Computed values

DFT-PBEsol run on the Σ3 (55-4)/(-1-18)[1-10] asymmetric tilt grain boundary in bcc Mo (remark: not checked against measurements) finished: work of separation per unit area = 5.80 J/m²
DFT-PBEsol run on Σ33 [11̄0] symmetrical tilt boundary with a (225) boundary plane in f.c.c. iridium (remark: not checked against measurements) finished: work of separation per unit area = 5.24 J/m²